DFT-PBEsol run on GaRuSr (#129), (101) surface plane, 7.5 Å thin film finished: vacuum work function = 3.72 eV
DFT-r2SCAN run on BaIrRhP2 (I-4m2), (100) surface, 5.9 Å film (remark: doubtful: the cells may differ in a second way, such as a distortion that only some of them made, so their differences needn't come from the stated change) finished: surface energy per unit area = 1.13 J/m²
DFT-r2SCAN run on Ag6Sn2Sr (#123), copper-on-silver substitution (Cu_Ag) (14-fold site), 1/24 substitution finished: substitutional energy = 0.28 eV
DSH run on Cl6InNa3 (#146), neutral interstitial chlorine (Cl_i), supercell of 30 atoms finished: calculated width of the largest electronic gap close to EF = 4.715 eV, calculated energy gap between occupied and unoccupied states = 4.715 eV, M_tot per cell = 1 μB, largest on-site spin moment = 0.467 μB
HISS run on AsBiCa2Cd (#36), (010) surface plane, 8.1 Å thin film finished: electron affinity = 2.14 eV
DFT-HSE06 run on ordered Cd0.75Zn0.25S0.75Se0.25 (#25) finished: calculated energy gap = 2.01 eV
GAM run on Mg6SSe5 (#12), (010) surface plane, 5.7 Å thin film finished: surface energy per unit area = 0.67 J/m²
DFT-PBEsol run on ordered Hf2.5Zr0.5Co2 (#123) finished: calculated energy gap = 0.00 eV
SevenNet-l3i5 (machine-learned potential) run on CaI4Tl2 (#12), (100) surface plane, 6.5 Å thin film finished: surface energy per unit area = 0.04 J/m²
HSE12s run on Y3RhGe3 (P-1), In substituting for Ge (next to 1 Ge, 3 Rh and 5 Y), 1 in 12 finished: density of electronic states g(E) within roughly 0.4 eV on either side of the Fermi level = 0.496 states/eV per atom
DFT-HSE06 run on IrMgRuTa (#216), neutral tantalum-on-ruthenium antisite (Ta_Ru), supercell of 32 atoms finished: calculated width of the largest electronic gap close to EF = 0.294 eV, calculated energy gap between occupied and unoccupied states = 0.294 eV
DFT (LDA) run on AuNbTi (#129), (001) surface plane, 9.2 Å thin film finished: vacuum work function = 4.70 eV